Simulation summary

(010) orthorhombic CaCu2Mg5 surface (space group Immm, no. 71), 4.1 Å thick layer | HSEsol | vacuum work function: 3.1 eV